First-principles data

Compound; System; Theory; Mean Cl–Cd distance over 3 neighbors of the defect Cl atom in a 64-site cell with one k-point [Å]
cadmium telluride; Cl substituting for Te next to Ag substituting for Cd, charge 0, C3v symmetry; HSE06 at r²SCAN's lattice; 2.769